Calculated properties

When Ca3Ni2Sn7 (Cmmm) is calculated with r²SCAN, the mass density is 6.12 g/cm3, the decomposition energy (negative if stable) is 30 meV/atom, the cohesive energy is 3.61 eV/atom and the electronic density of states at the Fermi level N(E<sub>F</sub>) is 0.48 per eV per atom.